{"compound": "hydroxylated α-cristobalite SiO2(101) (single silanols, 4.9 OH/nm²)", "system": "N atom (in a molecule with no bond to the surface; bonded to H and 2 C; donating an H bond to O) of intact adsorbed pyrrole, coverage 0.61 per nm²", "method": "PBEsol ΔSCF on r²SCAN+rVV10 geometries", "remark": "its lab check passed, but had no case like this", "N 1s XPS binding energy referred to the vacuum level of the surface before adsorption and calibrated to a single measured peak [eV]": 405.73}
{"compound": "β-Si3N4(0001) with 6.0 NH2 and 6.0 NH per nm²", "system": "surface N atom (bonded to Si, and to Mo of the adsorbate; accepting an H bond from N; 0.1 Å below the adsorbate-free surface's top heavy atom) beside the adsorbed product of the step N-H* + MoF6 → N-MoF5* + HF, coverage 0.67 per nm²", "method": "HSE06 ΔSCF on r²SCAN+rVV10 geometries", "remark": "its lab check passed, but had no case like this; the product may have lower forms; less sure, as electrons probably drifted into a level that the hole pulls down", "N 1s XPS binding energy referred to the vacuum level of the surface before adsorption and calibrated to a single measured peak [eV]": 400.81, "N 1s core-level shift with respect to the substrate line [eV]": 0.38}
{"compound": "clean Si(100)-p(2×2) surface with asymmetric dimers", "system": "N atom (bonded to H and 2 Si, and to Si of the surface) of intact adsorbed SiMe3(NHSiMe3), coverage 0.85 per nm²", "method": "HSE06 ΔSCF on r²SCAN+rVV10 geometries", "remark": "its lab check passed, but had no case like this; at best metastable, as a reacted form is lower", "N 1s XPS binding energy referred to the vacuum level of the surface before adsorption and calibrated to a single measured peak [eV]": 404.57}
{"compound": "o-Hf0.5Zr0.5O2 layer with a TiN(111) electrode on each side", "system": "N atom (bonded to 6 Ti at 2.13 to 2.16 Å; 3.0 Å from the defect's centre; 3.5 Å into the electrode from the electrode's outer plane that the polarization points towards) at an N vacancy (3.5 Å into the electrode from the electrode's outer plane that the polarization points towards) in a stack", "method": "PBEsol ΔSCF on r²SCAN geometries", "remark": "atoms' shifts narrowly missed their lab check; one small model of the interface; the stack's own moments are left out", "E_B(N 1s) relative to E_F, calibrated to one measured peak [eV]": 397.39, "N 1s core-level shift (CLS) referenced to the mean binding energy within the electrode in the absence of the defect [eV]": 0.07, "initial-state N 1s CLS vs. the mean electrode-interior line without the defect [eV]": 0.05, "N 1s final-state shift vs. the mean peak position in the electrode interior in the absence of the defect [eV]": 0.02}
{"compound": "clean (10-10)-oriented AlN surface", "system": "surface N atom (bonded to 2 Al, and to S of the adsorbate; 0.4 Å above the adsorbate-free surface's top heavy atom) beside reacted SF6 (split into F3S (on N) and 3 × F (on Al)), coverage 1.08 per nm²", "method": "r²SCAN ΔSCF on r²SCAN+rVV10 geometries", "remark": "its lab check passed, but had no case like this; other products may be lower; less sure, as electrons probably drifted into a level that the hole pulls down", "N 1s XPS binding energy referred to the vacuum level of the surface before adsorption and calibrated to a single measured peak [eV]": 405.25, "N 1s core-level shift with respect to the substrate line [eV]": 4.14, "final-state component of the N 1s CLS (referenced to the substrate line) [eV]": 0.51}
{"compound": "clean (100)-oriented TiN surface", "system": "surface N atom (bonded to 5 Ti, and to Hf of the adsorbate; level with the adsorbate-free surface's top heavy atom) beside intact adsorbed Hf(OMe)4, coverage 0.86 per nm²", "method": "RPBE ΔSCF on r²SCAN+rVV10 geometries", "remark": "its lab check passed, but had no case like this", "E_B(N 1s) (E_F = 0, calibrated to one experimental line) [eV]": 397.61, "N 1s core-level shift with respect to the substrate line [eV]": 0.39}
{"compound": "clean m-HfO2(-111)", "system": "N atom (in C2H6N; bonded to 2 C, and to Hf of the surface) of the adsorbed product of the step HfCp(NMe2)3 → Hf(C5H5)(NMe2)2* + NMe2*, coverage 0.76 per nm²", "method": "r²SCAN ΔSCF on r²SCAN+rVV10 geometries", "remark": "its lab check passed, but had no case like this; the product may have lower forms", "N 1s XPS binding energy referred to the vacuum level of the surface before adsorption and calibrated to a single measured peak [eV]": 402.13}
{"compound": "bare amorphous InGaZnO4", "system": "N atom (bonded to 2 C and Ti, and to Ga of the surface) of intact adsorbed Ti(NMe2)4, coverage 0.86 per nm²", "method": "HSE06 ΔSCF on r²SCAN+rVV10 geometries", "remark": "its lab check passed, but had no case like this; one small patch, and a learned potential made the glass; at best metastable, as a reacted form is lower", "N 1s XPS binding energy referred to the vacuum level of the surface before adsorption and calibrated to a single measured peak [eV]": 404.17}